Simulation summary

[revTPSS] Mo4SSe5Te2 [Pm]: calculated band gap = 0.46 eV
[HSE06] monoclinic NbGaLu4O10 [Cc]: calculated band gap = 5.00 eV
[HSE06@PBE] MoW3Se8, 2D slab: calculated band gap = 2.07 eV
[r2SCAN+rVV10] Pt2Co2SiPd3 [Pm]: calculated band gap = 0.00 eV
[PBE] trigonal AgRbCl2 [P-3m1]: calculated band gap = 2.52 eV
[HSE06] hexagonal CdCaGeP2 [P6_3mc]: calculated band gap = 0.54 eV
[GW (G₀W₀@PBE)] tetragonal AlScN2 [P4/mmm]: calculated band gap = 1.92 eV
[HSEsol] monoclinic Al2ScN3 [Cm]: calculated band gap = 4.75 eV
[HSE06] trigonal V2Mg4O9 [P-3c1]: calculated band gap = 3.44 eV
[r²SCAN] CSi7 [I-42m]: calculated band gap = 0.59 eV
[HSE06@PBE] monoclinic CsH2AsO4 [P2_1/m], +0.5% strain applied along the [100] axis: calculated band gap = 5.68 eV
[PBE0] TiO2 [P3221], -1.6% biaxial strain in the (0001) plane: calculated band gap = 5.66 eV; vs observed: unstrained TiO2 (anatase, I41/amd): band gap = 3.2 eV (bulk)